crystal & symmetry & system & theory & average DOS within approximately ±0.2 eV of the Fermi level [states/eV per atom] \\
\hline
CoLa₂MgC & #123 & at 6 GPa & DFT (r2SCAN) & 0.658 \\